We ran HSE on orthorhombic Y₃RhPd₂In₂Sn (010) (Amm2, #38) (6.6 Å film) and found that its calculated band gap Eg is 0.00 eV.

We ran GGA-PBEsol on the (101) surface of VRh (P4/mmm) (4.3 Å film) and found that its calculated band gap Eg is 0.00 eV.